compound, space group, theory, states at the Fermi level [per eV per atom]
Sr6Ag5Ga, Immm, r2SCAN, 0.74
B6 Co2 Pr5, No. 166, r2SCAN, 0.28
Au6 Mg2 Zn1, No. 136, r2SCAN, 0.24
Fe1 Pt3, No. 65, r2SCAN, 0.70
Si1 Zn1 Zr2, No. 11, r2SCAN, 0.60
Ga6 Mn6 Sc1, No. 44, r2SCAN, 0.46
As2 Ba1 Ir2, No. 15, r2SCAN, 0.30
Cr3Si-type Nb3Rh, -, r2SCAN, 0.56
Ge2 Ir3 La1, No. 191, r2SCAN, 0.22
Ce2IrIn8, P4/mmm, r2SCAN, 0.47
Ga1 Mn8 Ta3, No. 156, r2SCAN, 0.58
Rh6 Ti1 Zr1, No. 194, r2SCAN, 0.98
Cu1 Ga5 Mo2, No. 65, r2SCAN, 0.094
Bi1 Po1 Tl3, No. 11, r2SCAN+rVV10, 0.077
Al3 C3 Hf2 Nb4, No. 15, r2SCAN, 0.31
Fe1 Ru5 Ti6, No. 71, r2SCAN, 0.22
Ce2 Mg1 Si2, No. 127, r2SCAN, 0.64
Ge2 Rh1 Zr6, No. 189, r2SCAN, 1.17
Ir1 Ru1 Y2, No. 123, r2SCAN, 0.44
Al8 Pd1 Rh2, No. 2, r2SCAN, 0.31
Nb1 Ni1 P2, No. 194, r2SCAN, 0.39
Ag6 In1 Sr12, No. 204, r2SCAN, 0.77
BiSc3Te2, I4/mmm, r2SCAN+rVV10, 0.62
Co1 Sn2 Y2, No. 12, r2SCAN, 0.42